First-principles data

H2O2 adsorbed on Si(110), with one H on each top Si atom, coverage 0.80 per nm², intact by r2SCAN+rVV10 (remark: at best metastable, as a reacted form is lower in r2SCAN+rVV10) => deformation energy of the surface 0.01 eV, deformation energy of the adsorbate 0.01 eV, interaction energy of the deformed adsorbate and surface -0.25 eV, nonlocal dispersion term of the adsorption energy -0.10 eV, zero-point energy change on adsorption 0.03 eV, highest harmonic wavenumber of the adsorbate 3678 cm-1
NH₂ on the bare rhenium (0001) surface, 0.95 intact molecules per nm² by r2SCAN+rVV10 => deformation energy of the surface 0.25 eV, deformation energy of the adsorbate 0.02 eV, interaction energy of the deformed adsorbate and surface -3.61 eV, nonlocal dispersion term of the adsorption energy -0.18 eV, zero-point energy change on adsorption 0.20 eV, highest harmonic wavenumber of the adsorbate 3508 cm-1